A Zn atom (bonded to 4 O at 1.98 to 2.00 Å) in amorphous InGaZnO4 (cooled at 3 K/ps) (defect-free, quenched sample 7) was studied in r2SCAN with semicore states (remark: such values missed their lab check; a learned potential made the glass), where its nuclear quadrupole coupling constant C_Q of ⁶⁷Zn equals -15.0 MHz.